* SrGaGeH (P3m1): LAK V/N 20.1 A^3/atom